crystal & space group & case & functional & WF [eV] \\
\hline
Nb-Mo compound Nb2Mo & I4/mmm & (001) surface plane, 9.7 Å slab & r²SCAN & 3.8 \\